Simulation summary

AlN, sulfur–magnesium defect pair (SN–MgAl), charge +1, spin 1/2, about Cs symmetry, nucleus: S with 3 Al at 2.19 to 2.22 Å and 1 Mg at 2.35 Å, part of the defect, 3.16 Å from the atom with the most spin by PBEsol on HSE06 geometries (remark: the isotropic part lacks core polarization) → ³³S Fermi contact hyperfine coupling 5.94 MHz, ³³S axial hyperfine coupling constant b (where A∥ = a + 2b) 6.67 MHz